{"compound": "ordered Zn0.5Hg0.5S", "space_group": "P3m1", "system": "at 2 gigapascals", "method": "DFT (LDA)", "volume per atom [Å³/atom]": 21.0}